Simulation summary

Task: estimate the r²SCAN with HSE06 band edges result for Sb/a-HfO₂ (remark: a learned potential made the glass; doubtful).
Answer: barrier height Φ_Bp 3.39 eV

Q: What does r²SCAN with hybrid band edges give for a-ZrO₁.₄₅N₀.₃₆ in contact with 4H-SiC (remark: a learned potential made the glass)?
A: The valence-edge offset (barrier for holes from 4H-SiC into ZrO1.45N0.36) is 1.13 eV.

Task: estimate the r²SCAN+rVV10 with HSE06 band edges result for a PdTe₂ contact to 1L Bi₂Te₃ (remark: this method failed a lab check: a barrier's change between two contacts, against spectra).
Answer: barrier height Φ_Bp 1.00 eV

Q: What does r²SCAN with HSE06 band edges give for BiCd/a-SiO₂ (remark: a learned potential made the glass; doubtful)?
A: The barrier height Φ_Bp is 5.19 eV.

Q: What does r²SCAN with HSE06 band edges give for Ta₃La/a-SiO₂ (remark: a learned potential made the glass; doubtful)?
A: The barrier height Φ_Bp is 6.02 eV.

Q: What does r²SCAN with HSE06 band edges give for Mo3Ta on amorphous HfO2 (remark: a learned potential made the glass; doubtful)?
A: The barrier height Φ_Bp is 3.99 eV.

Q: What does r²SCAN with HSE06 band edges give for In3Au on amorphous HfO2 (remark: a learned potential made the glass; doubtful)?
A: The barrier height Φ_Bp is 3.88 eV.

Task: estimate the r²SCAN with HSE06 band edges result for La₃Mg/a-HfO₂ (remark: a learned potential made the glass; doubtful).
Answer: barrier height Φ_Bp 4.55 eV

Q: What does r²SCAN with hybrid band edges give for a-Zr₀.₆Al₀.₄O₁.₈ in contact with GaN (remark: a learned potential made the glass)?
A: The valence-edge offset (barrier for holes from GaN into Zr₀.₆Al₀.₄O₁.₈) is 1.26 eV.

Task: estimate the r²SCAN with hybrid band edges result for a-AlO₁.₀₉N₀.₂₇ in contact with GaN (remark: a learned potential made the glass).
Answer: valence-edge offset (barrier for holes from GaN into AlO1.09N0.27) 0.592 eV

Q: What does r²SCAN with HSE06 band edges give for MoTa/a-SiO₂ (remark: a learned potential made the glass; doubtful)?
A: The barrier height Φ_Bp is 5.31 eV.

Q: What does r²SCAN with HSE06 band edges give for PtTi on amorphous Al2O3 (remark: a learned potential made the glass; doubtful)?
A: The barrier height Φ_Bp is 4.39 eV.

Q: What does r²SCAN with HSE06 band edges give for Mo₃Nb/a-ZrO₂ (remark: a learned potential made the glass; doubtful)?
A: The barrier height Φ_Bp is 3.95 eV.

Q: What does r²SCAN with HSE06 band edges give for CoCu/a-ZrO₂ (remark: a learned potential made the glass; doubtful)?
A: The barrier height Φ_Bp is 3.69 eV.

Q: What does r²SCAN with hybrid band edges give for amorphous Sc0.6Ti0.4O1.7 on 4H-SiC (remark: a learned potential made the glass)?
A: The valence-edge offset (barrier for holes from 4H-SiC into Sc₀.₆Ti₀.₄O₁.₇) is 2.35 eV.

Q: What does r²SCAN with HSE06 band edges give for W₃Os/a-ZrO₂ (remark: a learned potential made the glass; doubtful)?
A: The barrier height Φ_Bp is 3.74 eV.